Computed values

Compound, Space group, Case, Functional, Remark, Result
"aqueous cleavage of the In-O bond of In(OH)2(H2O)-OSn(OH)3 (a cluster model of an oxide of In, Ga, Zn or Sn, such as IGZO or ITO) by F⁻", -, "3 further explicit waters, etchant at 1 mol/L, a path on which the metal first binds the new group", ωB97M-V/SMD//B3LYP-D4, "this method missed its lab check; the change with temperature is unreliable; the metal has fewer neighbors than in many solids, so may react far more easily than its film; the metal may hold too few waters; ωB97M-V's barriers on metals are below measured ones; forms with a further bridge, which can be much lower, were left out", Gibbs free energy barrier at 80 °C (largest rise from the reactants or any preceding minimum) 34.5 kJ mol⁻¹; lg(k/s⁻¹) per bond from Eyring theory at 80 °C and c(etchant) = 1 mol/L 7.8
Ge-Ge bond cleavage by aqueous HF in the GeH(GeH₃)(SiH₃)-GeH₃ cluster model of SiGe, -, "3 further explicit waters, etchant at 1 mol/L, direct path with no adduct", LC-ωPBE-D3(BJ)/SMD//B3LYP-D4, this method missed its lab check; the change with temperature is unreliable; ωB97M-V's barriers for Ge and SiGe are far above those from measured etch rates, lg(k/s⁻¹) per bond from Eyring theory at 80 °C and c(etchant) = 1 mol/L -14.8
non-crystalline InGaZnO₄ formed by cooling at 270 kelvin per picosecond, -, "O atom (bonded to 1 Ga and 2 Zn; 3.07 Å from the defect) at an O vacancy holding two H (charge +2; as one H on metal and a hydroxyl; the missing O was bonded to 2 In, 1 Ga and 1 Zn; nearest metals Ga at 1.7 Å, Zn at 2.2 Å, In at 2.3 Å, In at 2.3 Å and In at 3.7 Å)", HSE06 on r2SCAN geometries, such values missed their lab check; a learned potential made the glass, ¹⁷O quadrupole coupling constant (C_Q) 5.45 MHz
amorphous phase of In-Ga-Zn-O with 1:3:2 cation stoichiometry, -, "O atom (bonded to 2 Ga and 1 Zn; 3.53 Å from the defect) at interstitial H (charge -1; as a hydroxyl; nearest metals Zn at 2.4 Å, In at 2.7 Å, In at 2.8 Å, Ga at 2.8 Å and Ga at 3.0 Å)", HSE06 on r2SCAN geometries, "such values missed their lab check; a learned potential made the glass; it may ionize in a larger cell; metals trap two of the electrons, and in HSE06 such forms are almost never as stable as charge +1; the sign means little, as η is near 1", ¹⁷O quadrupole coupling constant (C_Q) 4.36 MHz
sellaite (MgF₂), -, magnesium-site yttrium, HSE06, a further charge may be stable; this method missed its lab check, most positive thermodynamically stable charge state 1 e; q_min (lowest stable charge state) 0.00 e
amorphous HfO₂ film surface with an areal OH density of 6.7/nm², -, "reaction O-H* + HfCl4 → O-HfCl3* + HCl at a full inhibitor layer of CF3COOH (bound by CF3COOH + OH* → C2O2F3* + H2O; 4.2 per nm²), less one molecule per cell,, 1.19 nm² cell", optB88-vdW//r2SCAN+rVV10, not checked against measurements; one patch of a glass that a learned potential made, "overall reaction energy, separated reactants to separated products 0.37 eV"
decomposition CH₃CH₂CH₃* → CH₃CHCH₃* + H* over Al-terminated γ-TiAl(110), -, -, harmonic transition-state theory on rev-vdW-DF2, this method missed its lab check on barriers, "log10(k1/s⁻¹), forward step, T = 200 °C -2.0; log10(k1/s⁻¹), forward step, T = 300 °C 0.4; log10(k1/s⁻¹), forward step, T = 400 °C 2.1; log10 of the reverse rate coefficient in s⁻¹ per surface site at 300 °C, for unit coverages of the reacting species 2.2; log10 of the fraction of gas-phase collisions with the surface that lead to reaction at 300 °C -12.6"
elementary step CCHCHCO* + * → CCHCHC* + O* on Ni(111), -, -, RPBE//rev-vdW-DF2, not checked against measurements, reaction energy at infinite separation of the adsorbed species -0.02 eV
diamond-cubic Ge, -, "oxygen on a lattice site, charge -2, O relaxed off the site, like an interstitial beside a vacancy, no free-carrier scattering", HSE06 (partly with r2SCAN force constants) + T-matrix and Boltzmann transport, "the same calculation in r2SCAN missed its lab check on dopants that give free carriers; rough, as its electronic state depends on the k-points; rough, as an atom is too loosely held to be harmonic; rough, as it relaxed to another structure than r2SCAN's; that move may be an artifact of one k-point", critical defect density nc for a 10% loss of lattice thermal conductivity (LTC) at 300 K 2.9e+18 per cm³; critical defect density nc for a 50% loss of lattice thermal conductivity (LTC) at 300 K 5e+19 per cm³
M-phase (P21/c) ZrO₂ (1̄01) film with 8 layers of metal ions and vacuum on both sides, -, with 1 NH3 taken up on each face per 35 Å² cell, LDA on r2SCAN+rVV10 geometries, not checked against measurements, "specific surface energy (mean of both faces, relative to the crystal and free NH3 at 0 K) 0.9 J/m^2; formation energy relative to monoclinic P21/c bulk and gas-phase NH₃ at 0 K 239.9 meV per cation; total-energy change on adsorption per NH₃ added to the pristine slab (negative if stabilizing) -1.431 eV"
reaction TaNF* → TaN* + F* on N-terminated ε-TaN(10-11), -, -, rev-vdW-DF2, -, "d(Ta–F) at the transition state for the bond being cleaved 2.76 Å; transition-state imaginary-mode wavenumber with immobile slab atoms, sign dropped 137 cm-1; Q_ads^TS (Bader, net) -1.13 e; zero-point energy contribution to the forward activation barrier -0.01 eV"
reaction Ni(dmap)* → Ni(CH3N(CH3)CH2C(CH3)O)* + H* on Ni-terminated δ-Ni2Si(100) (axes b < a < c), -, dmap: 1-dimethylamino-2-propoxide, rev-vdW-DF2, this method missed its lab check, activation barrier relative to the adsorbed reactant 0.81 eV
zinc blende BP, -, "carbon interstitial, charge +1, 1 unpaired electron, no free-carrier scattering, 1e20 defects/cm³", r2SCAN + T-matrix and Boltzmann transport, this method missed its lab check on dopants that give free carriers; leaves out scattering by the defect's spin or reorientation, average inverse relaxation time for phonon-defect scattering at 1.5 THz (force-constant change ΔK only) 0.13 ns⁻¹; average inverse relaxation time for phonon-defect scattering at 2 THz (force-constant change ΔK only) 0.43 ns⁻¹; average inverse relaxation time for phonon-defect scattering at 3 THz (force-constant change ΔK only) 2.8 ns⁻¹; average inverse relaxation time for phonon-defect scattering at 4 THz (force-constant change ΔK only) 13 ns⁻¹; average inverse relaxation time for phonon-defect scattering at 6 THz (force-constant change ΔK only) 110 ns⁻¹; average inverse relaxation time for phonon-defect scattering at 8 THz (force-constant change ΔK only) 88 ns⁻¹
CdS, P6₃mc, "substitutional F solute on the S site at the (0001) deformation fault (I2), charge +1", r²SCAN, -, "net atomic charge of F from Bader analysis, site nearest the fault plane -0.80 e; dNN(F), site closest to fault plane 2.379 Å; Bader charge of F far from the fault -0.80 e; F nearest-neighbour distance far from the fault plane 2.367 Å"
Mo(110) (clean surface), -, "C atom (bonded to 3 H and Si; one of 2 alike) of intact adsorbed SiMe2(NMe2)2, coverage 0.89 per nm²", PBEsol ΔSCF on r2SCAN+rVV10 geometries, "not checked against measurements; at best metastable, as a reacted form is lower; the hole is probably overscreened in this small cell", "C 1s core-level shift (CLS) referenced to C with 3 H and one Si as neighbors in the free SiMe2(NMe2)2 molecule, with the adsorbate-free substrate's work function added -0.22 eV"
α-cristobalite SiO₂(101) slab with single (Q3) silanols at a coverage of 4.9 nm⁻², -, "N atom (in C5H15N2Si; bonded to 2 C and Si; accepting an H bond from O) of the adsorbed product of the step O-H* + SiMe2(NMe2)2 → O-SiMe(NMe2)2* + CH4, coverage 0.61 per nm²", PBEsol ΔSCF on r2SCAN+rVV10 geometries, "its lab check passed, but had no case like this; the product may have lower forms", N 1s XPS binding energy referred to the vacuum level of the surface before adsorption and calibrated to a single measured peak 404.59 eV
isolated neutral B–Tc diatomic system, -, "lowest electronic state found, head-on collision, by centre-of-mass energy", scalar-relativistic LDA, not checked against measurements, r_min(E = 1 eV) 1.279 Å; r_min(E = 3 eV) 1.238 Å; r_min(E = 10 eV) 1.139 Å; r_min(E = 30 eV) 0.990 Å; r_min(E = 100 eV) 0.778 Å; r_min(E = 300 eV) 0.575 Å
amorphous SiO2 on rutile SnO2(101), -, O atom (bonded to 3 Sn at 2.06 to 2.07 Å; 5.8 Å into the rutile SnO2 from the interface) in a stack, PBEsol ΔSCF on HSE06 geometries, atoms' shifts narrowly missed their lab check; one small model of the interface, core-level O 1s binding-energy shift (relative to the mean line inside the rutile SnO2) 0.02 eV; initial-state part of the O 1s shift (relative to the mean line inside the rutile SnO2) 0.01 eV; final-state (screening) part of the O 1s shift (relative to the mean line inside the rutile SnO2) 0.01 eV
"wz-GaN with Sc on 33.3% of all cation sites, added plane by plane to adjacent (0001) layers", -, "stress-free, Ga32Sc16N48 cell, uniform polarization reversal through the layered hexagonal structure", HSE06 on r2SCAN+rVV10 geometries, not checked against measurements, polarization switching barrier 236.4 meV per formula unit
wurtzite GaN, -, "gallium-site mercury, in its lowest form at each charge", HSE06, not checked against measurements, "variation in defect formation energy with Fermi level at the top of the valence band, charge state +1, isotropic volume change of -1.5% 196 meV; variation in defect formation energy with Fermi level at the top of the valence band, charge state +1, isotropic volume change of +1.5% -193 meV; change in defect formation energy at -2% biaxial strain in the (001) plane for charge state +1, with the Fermi level at the VBM 510 meV; change in defect formation energy at +2% biaxial strain in the (001) plane for charge state +1, with the Fermi level at the VBM -375 meV; E_form(ε = -1%) − E_form(ε = 0), uniaxial σ ∥ [100], q = +1, EF = EV, lowest-energy orientation 88 meV; E_form(ε = +1%) − E_form(ε = 0), uniaxial σ ∥ [100], q = +1, EF = EV, lowest-energy orientation -98 meV"
gas-phase reaction SnF4(NH3) → SnF4 + NH3, -, -, CCSD(T)//PBE0-D3(BJ), not checked against measurements, bond dissociation enthalpy at 298 K 112.7 kJ mol⁻¹
amorphous GaZnO_x (Ga/Zn = 1/5), -, "Zn atom (bonded to 4 O; 3.70 Å from the defect) at interstitial H (charge -1; as a hydroxyl; nearest metals Zn at 2.3 Å, Zn at 2.4 Å, Ga at 2.5 Å, Zn at 2.5 Å and Zn at 2.6 Å)", r²SCAN, "such values missed their lab check; a learned potential made the glass; it may ionize in a larger cell; metals trap two of the electrons, and in HSE06 such forms are almost never as stable as charge +1; includes a lasting rearrangement of the glass", QCC C_Q for Zn-67 -28.6 MHz; electric-field-gradient (EFG) asymmetry η 0.34
regular Si-N bond near the interface of nitrided SiO2 on 4H-SiC(11-20), -, "0.8 Å into the 4H-SiC from interface 1, total charge 0, reaction: among the atoms of Si-N + H2O, a step that breaks Si-O and O-H and forms Si-O, Si-O and N-H", r²SCAN, one path at one site in one model; a more direct path may be much lower; not checked against measurements, transition-state energy relative to the isolated neutral site and gas-phase H₂O 1.88 eV
"a 2-atom W cluster on Si(100)-(2×1), with one NH2 and one H on each dimer, and every NH2 on the same side of the row", -, "lowest form found, including any reaction with the surface", PBEsol, "the same calculation in r2SCAN+rVV10 missed its lab check; may include a change of the surface itself; an atom lies within the surface; it reacts with the surface, and a lower structure may well be missing", formation energy per atom with respect to bulk metal 2.70 eV; Eb = (E_slab + n E_atom − E_cluster/slab)/n 6.44 eV